Calculated properties

an Al dangling bond (backed by three N) with added OH near the interface of Si3N4 on the polar faces of Al0.25Ga0.75N, 0.7 Å into the Al0.25Ga0.75N from interface 1, the metal face, (0001), of Al0.25Ga0.75N against Si3N4 by HSE (remark: one site in one model; the site was built around H, so may be tight; a lower structure may be missing; its depth differs with its charge; not checked against measurements) => binding energy (positive if bound) relative to a free OH radical (charge 0 before and after) 5.36 eV, binding energy (positive if bound) relative to a free OH radical (Fermi level at the VBM of Al0.25Ga0.75N) 2.17 eV, binding energy (positive if bound) relative to a free OH radical (Fermi level at mid-gap of Al0.25Ga0.75N) 4.03 eV, binding energy (positive if bound) relative to a free OH radical (Fermi level at the CBM of Al0.25Ga0.75N) 5.36 eV